Formula & Space group & Method & E$_{form}$ [eV atom⁻¹] \\
\hline
Lu$_6$Co$_2$Sn & Immm, #71 & r2SCAN & -0.31 \\
CsCu$_2$ICl$_2$ & P2$_1$/m, #11 & HSEsol & -1.08 \\
NaAg2CuF6 & Fm-3m & r2SCAN & -1.75 \\
CaMg$_2$Cu$_3$As$_3$ & P4/nmm, #129 & HSE06 & -0.59 \\